At the RPBE//r²SCAN+rVV10 level, the removal of one surface atom as GaF3(g) on GaN(10-10), starting from the clean surface, with 1.0 N per nm² each exchanged for 3 F (0.99 nm² supercell) (remark: not checked against measurements; an upper bound) shows an E<sub>removal</sub> (easiest site found, any ligands from the surface) of 4.74 eV.
At the RPBE//r²SCAN+rVV10 level, the removal of one surface atom as SiH3(g) on 4H-SiC(11-20), clean before adsorbing 18.6 H nm⁻² (1.07 nm² supercell) (remark: not checked against measurements; a rebuilt layer, which a real surface needn't reach; an upper bound) shows an E<sub>removal</sub> (easiest site found, any ligands from the surface) of 2.47 eV.
According to rev-vdW-DF2//r²SCAN+rVV10, the removal of one surface atom as PF3(g) on initially bare InP(110), after adsorbing 8.2 HF per nm² (1.47 nm² cell) (remark: not checked against measurements; a rebuilt layer, which a real surface needn't reach; an upper bound) has an E<sub>removal</sub> (easiest site found, any ligands from the surface) of 2.11 eV.
At the RPBE//r²SCAN+rVV10 level, the removal of one surface atom as Ag(g) on silver (111) surface, bare before adsorption, with 3.5 × 10¹⁴ N atoms/cm² adsorbed (0.86 nm² supercell) (remark: not checked against measurements; a rebuilt layer, which a real surface needn't reach; an upper bound; r2SCAN+rVV10's magnetism here may be an artefact) shows an E<sub>removal</sub> (easiest site found, any ligands from the surface) of 1.87 eV.
At the HSE06//r²SCAN+rVV10 level, the removal of one surface atom as SiF4(g) on rearranged form of amorphous Si3N4 with F and NH, after adsorbing 6.9 HF per nm² (1.16 nm² cell) (remark: not checked against measurements; a rebuilt layer, which a real surface needn't reach; an upper bound; one patch of a glass that a learned potential made) shows an E<sub>removal</sub> (easiest site found, any ligands from the surface) of 3.32 eV.
According to RPBE//r²SCAN+rVV10, the removal of one surface atom as GaO(g) on GaAs(110) + 0.7 O/nm² (adsorbed on the bare surface) (1.35 nm² supercell) (remark: not checked against measurements; a rebuilt layer, which a real surface needn't reach; an upper bound) has an E<sub>removal</sub> (easiest site found, any ligands from the surface) of 5.26 eV.
According to RPBE//r²SCAN+rVV10, the removal of one surface atom as H2O(g) on previously adsorbate-free (110) face of rutile-structure GeO<sub>2</sub> loaded with 2.8 HBr per square nanometer (1.07 nm² supercell) (remark: not checked against measurements; an upper bound; sensitive to the slab's thickness) has an E<sub>removal</sub> (easiest site found, any ligands from the surface) of 1.94 eV.
According to r²SCAN+rVV10, the removal of one surface atom as AuO(g) on gold (111) surface, bare before adsorption, with 27.5 × 10¹⁴ O atoms/cm² adsorbed (0.87 nm² supercell) (remark: not checked against measurements; a rebuilt layer, which a real surface needn't reach; an upper bound) has an E<sub>removal</sub> (easiest site found, any ligands from the surface) of 5.21 eV.
According to RPBE//r²SCAN+rVV10, the removal of one surface atom as YCl3(g) on hydroxylated bixbyite Y2O3(111), with 3.1 bridging OH per nm², after adsorbing 2.1 HCl per nm² (1.94 nm² cell) (remark: not checked against measurements; a rebuilt layer, which a real surface needn't reach; an upper bound) has an E<sub>removal</sub> (easiest site found, any ligands from the surface) of 5.58 eV.
According to RPBE//r²SCAN+rVV10, the removal of one surface atom as WF(g) on tungsten (100) surface, bare before adsorption, with 1.3 × 10¹⁴ F atoms/cm² adsorbed (0.80 nm² supercell) (remark: not checked against measurements; an upper bound; r2SCAN+rVV10's magnetism here may be an artefact) has an E<sub>removal</sub> (easiest site found, any ligands from the surface) of 7.90 eV.
According to rev-vdW-DF2//r²SCAN+rVV10, the removal of one surface atom as SiO(g) on originally adsorbate-free NiSi(010) (space group setting Pnma, shortest cell edge b) after an uptake of 3.5 O atoms/nm² (1.13 nm² supercell) (remark: not checked against measurements; a rebuilt layer, which a real surface needn't reach; an upper bound; the starting surface has a lower form) has an E<sub>removal</sub> (easiest site found, any ligands from the surface) of 4.12 eV.
At the RPBE//r²SCAN+rVV10 level, the removal of one surface atom as AlBr3(g) on initially bare α-Al2O3(0001), after replacing 5.1 O per nm² by 2 Br each (1.37 nm² cell) (remark: not checked against measurements; a rebuilt layer, which a real surface needn't reach; an upper bound) shows an E<sub>removal</sub> (easiest site found, any ligands from the surface) of -0.02 eV.